DFT results

* cubic SiC (3C, F-43m) doped with 7.6×10²⁰ cm⁻³ Ge (1.56% of the Si sites), periodically repeated neutral dopants, lattice constants fixed at the undoped r2SCAN values, no SOC: r2SCAN (remark: the same calculation in HSE06 missed its lab check) calculated doping-induced band gap change between the host-like band edges 0.004 eV